DFT results

Within r²SCAN+rVV10, rocksalt-structured GaN with 4.17% of its cation sites taken by Mg and 2.08% by Ta (zero stress, one Ga45Mg2TaN48 special quasirandom structure (SQS)) (remark: the same calculation in HSE06 missed its lab check) is found to have a computed bandgap (counting any defect levels) of 1.2 eV. Within optB86b-vdW, a parallel bilayer of CdI2-type PbBr2 in AbC BcA stacking (sites lettered from the bottom, anions in capitals) (remark: not checked against measurements) is found to have a computed bandgap of 2.7 eV. wurtzite GaN co-doped with Zn (16.7% of cation sites) and Si (16.7% of cation sites) ((0001) layer, -2% biaxial strain, one quasi-random Ga32Zn8Si8N48 structure, lowest polarization-inversion path found with no constraint on the path, 48 formula units) was studied in HSE06 on r²SCAN+rVV10 geometries, where its computed bandgap (at the transition state) equals 2.8 eV. Se-substituted tetragonal Hf0.5Zr0.5O2 (P42/nmc) with Se on 3.12% of the anion sites (zero stress, one Hf16Zr16O62Se2 special quasirandom structure (SQS)) was studied in HSE06 on r²SCAN+rVV10 geometries (remark: not checked against measurements; the tetragonal cell is distorted, and is tetragonal only on average), where its computed bandgap (counting any defect levels) equals 3.8 eV. a periodic anatase TiO2/HfO2 (001) heterostructure (stacking: 5/1 cation planes, applied stress: none, space group: C2) was studied in r²SCAN+rVV10 (remark: not checked against measurements), where its computed bandgap equals 2.5 eV. Within DFT (LDA), polar orthorhombic (Pca21) ZrO2 with Ge on 6.25% of the cation sites and Ce on 6.25% of the cation sites (stress-free, one quasi-random Zr28Ge2Ce2O64 cell) (remark: not checked against measurements) is found to have a computed bandgap (counting any defect levels) of 2.1 eV. orthorhombic antipolar HfO2 (space group No. 61, Pbca) containing scandium on 6.25% and vanadium on 6.25% of its cation sites (zero stress, one Hf28Sc2V2O64 special quasirandom structure (SQS)) was studied in HSE06 on r²SCAN+rVV10 geometries (remark: not checked against measurements), where its computed bandgap (counting any defect levels) equals 3.1 eV. Within HSE06 on r²SCAN+rVV10 geometries, wurtzite AlN co-doped with Zn (8.33% of cation sites) and Ti (8.33% of cation sites) ((0001) layer, +1% biaxial strain, one quasi-random Al40Zn4Ti4N48 structure, lowest polarization-inversion path found with no constraint on the path, 48 formula units) is found to have a computed bandgap (at the transition state) of 2.9 eV.